Computed values

r2SCAN gives a (001) slab of SnGeSi₂ (I4̄2d, #122) a surface formation energy of 1.10 J m⁻². r2SCANh predicts that Ba₆SrPdSn₈O₂₄ (Pmm2, #25) has a magnetic moment per atom of 0.00 μ_B/atom.